{"compound": "ferberite (FeWO4)", "method": "HSEsol", "calculated minimum vertical gap between the valence and conduction bands [eV]": 2.19}